NbTi3O8 (C2/m), -1% biaxial strain in the (001) plane
functional: GGA-PBEsol
remark: doubtful
N(E) within ~0.4 eV of E_F: 0.345 states/eV per atom

WMoSi₂C₄ (P3m1), P3m1 configuration, 30% heteroatomic pairs
functional: GGA-PBEsol
N(E) within ~0.4 eV of E_F: 0.394 states/eV per atom
ΔE relative to the P3m1 ordered structure (20% unlike pairs): 61.70 meV per atom

Pu2C3-type La₂C₃
functional: r²SCAN
N(E) within ~0.4 eV of E_F: 0.621 states/eV per atom

KYAg₁₀ (P6/mmm), -0.8% axial strain in the [11̄00] direction
functional: vdW-DF
N(E) within ~0.4 eV of E_F: 0.410 states/eV per atom

Zr3Si5C4Ge4 (Pm)
functional: GGA-PBE
N(E) within ~0.4 eV of E_F: 0.309 states/eV per atom

TiMo₂N₃ (P3̄m1), under +4.5% shear between [0001] and [112̄0]
functional: GGA-PBE
N(E) within ~0.4 eV of E_F: 0.407 states/eV per atom
total energy per atom referenced to zero strain: 15.98 meV per atom
shear stress σ_s: 11.30 GPa

HfTa₃Si₄ (Pmma), at 1.5 GPa
functional: DFT-LDA
N(E) within ~0.4 eV of E_F: 0.406 states/eV per atom

TaGeC₂ (P3m1), lattice fixed to that of TaSiC₂
functional: GGA-PBE
remark: doubtful
N(E) within ~0.4 eV of E_F: 0.180 states/eV per atom

IrNi3Si4 (Cc), +1.6% uniaxial strain along [001], other dimensions held
functional: GGA-PBEsol
N(E) within ~0.4 eV of E_F: 0.274 states/eV per atom
total energy per atom referenced to zero strain: 3.116 meV per atom
applied uniaxial stress (σ > 0 for tension): 5.030 GPa

NbW₂MoSe₈ (Pmm2), -3.6% axial strain in the [001] direction
functional: PBE+D3(BJ)
remark: doubtful: the average over energy may be far from the value at the Fermi level itself, and can even change the other way
N(E) within ~0.4 eV of E_F: 0.281 states/eV per atom

Ga₅SbAs₆ (P3m1)
functional: PW91
N(E) within ~0.4 eV of E_F: 0.267 states/eV per atom

W₃ReS₄Se₄ (P3m1), under biaxial strain of +2% in the (0001) plane, other dimensions fixed
functional: r²SCAN+D3(BJ)
N(E) within ~0.4 eV of E_F: 0.237 states/eV per atom
total energy per atom referenced to zero strain: 8.105 meV per atom
direction-averaged in-plane stress σ_ip (positive for tension): 3.505 GPa

V3Sb7 (Im-3m)
functional: DFT-LDA
N(E) within ~0.4 eV of E_F: 0.912 states/eV per atom

WMoS4 (Pm), +2.4% biaxial strain in the (001) plane
functional: GFN1-xTB (tight binding)
N(E) within ~0.4 eV of E_F: 0.350 states/eV per atom

AuAlTe₂ (I4/mcm), lattice fixed to that of AuGaTe₂
functional: DFT-LDA
N(E) within ~0.4 eV of E_F: 0.472 states/eV per atom

MnCoNi2 (Pmm2), -4.5% biaxial strain in the (001) plane
functional: GGA-PBEsol
N(E) within ~0.4 eV of E_F: 1.278 states/eV per atom
spin polarization P close to the Fermi level: 26.60 %
highest spin moment of any atom: 2.756 μ_B
direction-averaged in-plane stress σ_ip (positive for tension): -17.22 GPa

CrReCo2P2 (Pmn21)
functional: DFT-LDA
remark: doubtful: the average over energy may be far from the value at the Fermi level itself, and can even change the other way
N(E) within ~0.4 eV of E_F: 0.937 states/eV per atom

WFe (Cmmm), (001) in-plane biaxial strain of -2.4%
functional: WC
N(E) within ~0.4 eV of E_F: 0.789 states/eV per atom
highest spin moment of any atom: 1.897 μ_B

Al₅C₃P (P6₃mc)
functional: GGA-PBEsol
N(E) within ~0.4 eV of E_F: 0.073 states/eV per atom

BiPd (Cmc2₁)
functional: GGA-PBEsol
N(E) within ~0.4 eV of E_F: 0.451 states/eV per atom

PtNi4Si10 (Immm)
functional: GGA-PBE
N(E) within ~0.4 eV of E_F: 0.283 states/eV per atom

ZrRuP (Pnma)
functional: r²SCAN
N(E) within ~0.4 eV of E_F: 0.515 states/eV per atom

Nb2SSe3 (P-6m2), +1.5% biaxial strain in the (0001) plane
functional: DFT-LDA
remark: doubtful
N(E) within ~0.4 eV of E_F: 0.720 states/eV per atom

SrIrCd₄ (Pmma)
functional: WC
N(E) within ~0.4 eV of E_F: 0.442 states/eV per atom

TaNbC₂ (P6̄), (0001) in-plane biaxial strain of -0.8%
functional: GGA-PBEsol
N(E) within ~0.4 eV of E_F: 0.500 states/eV per atom
total energy per atom referenced to zero strain: 1.512 meV per atom
direction-averaged in-plane stress σ_ip (positive for tension): -2.876 GPa

HfZr₂N₃ (P6̄m2), (0001) in-plane biaxial strain of +1%
functional: GGA-PBE
N(E) within ~0.4 eV of E_F: 0.244 states/eV per atom

Mn₃FeCo₁₂ (P4/mmm)
functional: DFT-LDA
N(E) within ~0.4 eV of E_F: 1.577 states/eV per atom
spin polarization P close to the Fermi level: 22.88 %
highest spin moment of any atom: 1.950 μ_B

ZrCo₆Ge₆ (P6/mmm)
functional: GGA-PBE
N(E) within ~0.4 eV of E_F: 0.766 states/eV per atom

HfNb2VO8 (Cmmm), -0.8% uniaxial strain along [001]
functional: r²SCAN
remark: doubtful: the average over energy may be far from the value at the Fermi level itself, and can even change the other way
N(E) within ~0.4 eV of E_F: 0.195 states/eV per atom

YInSiMoS₈ (I4̄m2)
functional: GGA-PBEsol
remark: doubtful
N(E) within ~0.4 eV of E_F: 0.294 states/eV per atom

Ti2Nb3CrN6 (P3m1), -2% uniaxial strain along [11-20]
functional: WC
N(E) within ~0.4 eV of E_F: 0.413 states/eV per atom
spin polarization P close to the Fermi level: -1.22 %
highest spin moment of any atom: 2.174 μ_B

PdS₂ (Pbca), (001) in-plane biaxial strain of -0.8%
functional: PBE+D3(BJ)
remark: doubtful
N(E) within ~0.4 eV of E_F: 0.167 states/eV per atom